Computed values

Sr4Pt2Bi5 in P2/m | r²SCAN+rVV10 | unscreened plasma energy of free electrons: 3.05 eV | least unscreened plasma energy over polarisations: 2.54 eV | lowest plasmon: 11.54 eV | plasmonic quality −ε1/ε2 at 633 nm: 0.14 | sunlight absorbed by an opaque piece: 50 % | daylight through a 10 nm film: 40 %